Calculations on Sr₂AgF₈ (space group Immm) (temp. 300 K) with r²SCAN yield a median free path (heat carriers) of 5.5 nm, a median speed (heat carriers) of 2.1 km/s and a median lifetime (heat carriers) of 2.4 ps.

Calculations on TaRu₇ (space group P6̄m2) (temp. 300 K) with r²SCAN (remark: metallic, and in good metals electrons carry most of the heat; the lattice part leaves out scattering by electrons, so may be too high) yield an electronic thermal conductivity by Wiedemann Franz at 300 K of 31 W/(m K), a lattice thermal conductivity (a) of 12 W/(m K), a lattice thermal conductivity (b) of 12 W/(m K) and a lattice thermal conductivity (c) of 14 W/(m K).

With r²SCAN and PBEsol+U, we obtain for MgInCrS4 (space group Imma) a static dielectric constant of 12.

With r²SCAN, we obtain for calcium tellurate (space group Pbcn) (temp. 300 K) a lattice thermal conductivity within one 100 nm grain (a) of 3.1 W/(m K), a lattice thermal conductivity within one 100 nm grain (b) of 2.5 W/(m K) and a lattice thermal conductivity within one 100 nm grain (c) of 4.9 W/(m K).

Calculations on RbZn2(BO3)Br2 (space group R32) with r²SCAN (remark: signs depend on the cell's orientation) yield a Pockels coefficient (r11) of -0.49 pm/V and a Pockels coefficient (r41) of 0.02 pm/V.

With r²SCAN+rVV10, we obtain for α-Ce(SO₄)₂·4H₂O a mean phonon frequency (Ce) of 153 cm-1, a mean phonon frequency (H) of 1639 cm-1, a mean phonon frequency (S) of 669 cm-1 and a mean phonon frequency (O) of 466 cm-1.

Calculations on Ba₂SrSeO₆ (space group Fm3̄m) with r²SCAN yield a rms displacement along one axis at 0 K (Ba) of 0.038 Å, a rms displacement along one axis at 0 K (Sr) of 0.035 Å, a rms displacement along one axis at 0 K (Se) of 0.031 Å and a rms displacement along one axis at 0 K (O) of 0.062 Å.

Calculations on ordered W₀.₅Mo₀.₅TeSe (space group P6̄m2) (temp. 300 K) with r²SCAN+rVV10 yield a lattice thermal conductivity within one 100 nm grain (a) of 16 W/(m K), a lattice thermal conductivity within one 100 nm grain (b) of 16 W/(m K) and a lattice thermal conductivity within one 100 nm grain (c) of 0.56 W/(m K).